Calculated properties

At the DFT (LDA) level, SiSSe (space group P21/c) (+2% uniaxial strain along [001]) shows a hole mass (harmonic mean over directions) of 1.359 m_e, an energy relative to the unstrained cell of 1.290 meV/atom and a uniaxial stress, positive in tension of 1.101 GPa. At the DFT-PBEsol level, tetragonal Fe2Nb3W (space group P4/mmm, #123) shows a volume of 14.9 Å³ per atom. According to rev-vdW-DF2, LaFCl2 (space group R3m) (at 2 GPa) has a volume of 22.3 Å³ per atom. According to SCAN+rVV10, orthorhombic AlCu2Pt2Ti3 (space group Pmm2, #25) has a calculated band gap of 0.00 eV. At the DFT-PBEsol level, hexagonal BiCoInNi3 (space group P-6m2, #187) shows an elastic constant C33 of 283.3 GPa, an elastic constant C44 of 21.39 GPa, a Poisson's ratio (Hill average) of 0.408, a longitudinal speed of sound in a polycrystal of 4.215 km/s, a transverse speed of sound in a polycrystal of 1.661 km/s and an elastic Debye temperature of 232.5 K. According to DFT-PBEsol, monoclinic Cl5GaNa4 (space group C2/m, #12) has a hole mass (harmonic mean over directions) of 2.082 m_e. According to DFT-r2SCAN, orthorhombic As2MoTi (space group Pmc21, #26) has a density of states within about 0.2 eV of the Fermi level of 0.406 states/eV per atom. At the r2SCAN+D3(BJ) level, monoclinic Br6Ta2Zn (space group C2/m, #12) shows a volume of 24.2 Å³ per atom. According to DFT-PBEsol, monoclinic As2AuBa2Cu (space group C2/m, #12) (+2.25% [010]/[100] shear strain) has a mean distance to the nearest neighbour of 2.779 Å, a shortest distance from As to its first shell of neighbours of 2.443 Å and a longest distance from As to its first shell of neighbours of 2.624 Å. According to DFT-PBEsol, rhombohedral BInSb2 (space group R3m, #160) has a volume of 25.5 Å³ per atom. According to rev-vdW-DF2, trigonal Pt2S2Se4V (space group P3m1, #156) (spin-restricted) has a density of states within about 0.4 eV of the Fermi level of 0.472 states/eV per atom and an energy relative to the ferromagnetic start of 133.8 meV per V atom. At the DFT-PBEsol level, TiMnFe2Ir2Al2 (space group P-4m2) shows a calculated band gap of 0.00 eV. At the rev-vdW-DF2 level, orthorhombic Cd2MgS4Sn (space group Imm2, #44) shows a volume of 25.0 Å³ per atom. At the DFT (LDA) level, tetragonal GeIr4La2Si3 (space group P-4m2, #115) (remark: doubtful) shows a density of states within about 0.2 eV of the Fermi level of 0.567 states/eV per atom. According to DFT-r2SCAN, rhombohedral CoCrH6 (space group R-3, #148) has a formation energy of 0.15 eV per atom. At the DFT-PBEsol level, tetragonal GdMnSi (space group P4/nmm, #129) (biaxially strained by +1% in the (100) plane) shows a density of states within about 0.2 eV of the Fermi level of 0.649 states/eV per atom, a spin polarisation near the Fermi level of -1.26 %, a largest spin moment on one atom of 6.905 μB, an energy relative to the unstrained cell of 1.232 meV/atom and a mean in-plane stress, positive in tension of 1.192 GPa. According to SCAN, orthorhombic Ba2O5Tl2 (space group Ima2, #46) (remark: doubtful: it includes the strain energy of another functional's geometry) has a formation energy of -1.80 eV per atom. At the DFT-r2SCAN level, orthorhombic AlGaIn2Zr4 (space group Cmmm, #65) (biaxially strained by -1% in the (001) plane) shows an energy relative to the unstrained cell of 2.943 meV/atom and a mean in-plane stress, positive in tension of -2.208 GPa. According to DFT-HSE06, trigonal dimagnesium silicate (space group P-3m1, #164) ([1-100] axis strained uniaxially by -1.5%) has a calculated band gap of 6.68 eV. Measurements on unstrained Mg2SiO4 (forsterite, Pnma) find an optical gap of 7.5 eV (single crystal, onset of absorption, possibly excitonic, band gap may be higher, optical transmission). According to MACE-MPA-0 (machine-learned potential), rhombohedral Ag3As2Na3 (space group R-3m, #166) has a formation energy of -0.29 eV per atom. At the MACE-MPA-0 (machine-learned potential) level, GaIn3N2Sb2 (space group Pm) (-1.2% uniaxial strain along [001]) (remark: doubtful: it relaxed to a cell whose proportions differ from the given one's by over 8%) shows a volume of 23.5 Å³ per atom. At the DFT-r2SCAN level, trigonal MoO6TiV (space group P-31c, #163) shows a density of states within about 0.4 eV of the Fermi level of 0.348 states/eV per atom, a spin polarisation near the Fermi level of 97.63 % and a largest spin moment on one atom of 1.553 μB. At the r2SCAN+rVV10 level, tetragonal MgSi2 (space group P42/mnm, #136) shows a volume of 24.2 Å³ per atom. According to DFT-PBEsol, tetragonal CoNi7 (space group I4/mmm, #139) has a density of 9.402 g/cm³, a mean distance to the nearest neighbour of 2.441 Å, a lattice constant a of 3.462 Å, a lattice constant c of 13.84 Å and a mean distance from the Ni site to its 12 nearest neighbours of 2.449 Å. According to MS2, monoclinic Co3Ir3W2 (space group Pm, #6) (remark: doubtful: it includes the strain energy of another functional's geometry) has a formation energy of -0.24 eV per atom. At the PET-OMat-S (machine-learned potential) level, tetragonal FeGaRh2 (space group P4/mmm, #123) shows an elastic constant C44 of 95.28 GPa and a Poisson's ratio (Hill average) of 0.327. At the HSE06+D3 level, trigonal Ga2In4SSe5 (space group P3m1, #156) ([1-100] axis strained uniaxially by -2.4%) shows a volume of 27.3 Å³ per atom. According to r2SCAN+rVV10, tetragonal MgMnPd6 (space group I4mm, #107) (remark: doubtful: it includes the strain energy of another functional's geometry) has a formation energy of -0.42 eV per atom. According to MS-B86bl, tetragonal Mn3Pt (space group P-4m2, #115) (+4.5% biaxial (100) strain at constant perpendicular cell length) has a net magnetic moment of 0.00 μB per atom. According to vdW-DF2, tetragonal NOSn4 (space group I41md, #109) has a density of states within about 0.4 eV of the Fermi level of 0.447 states/eV per atom. At the DFT-PBEsol level, orthorhombic Al5Ni2Rh (space group Imm2, #44) shows a volume of 13.1 Å³ per atom. At the revM06 level, tetragonal lithium aluminum disulfide (space group I-42d, #122) shows a calculated smallest direct gap of 5.942 eV.